We ran PBE on In2GaPSb2 in Imm2 (+3.6% shear strain between [100] and [001]) (remark: without LO-TO splitting) and found that its maximum zone-center phonon frequency (no LO-TO splitting) is 290 cm⁻¹.
When CsRe$_2$P$_2$ in #139 (in the CsMn$_2$P$_2$ lattice) is calculated with PET-OMat-S (machine-learned potential) (remark: without LO-TO splitting), the maximum zone-center phonon frequency (no LO-TO splitting) is 369 cm⁻¹.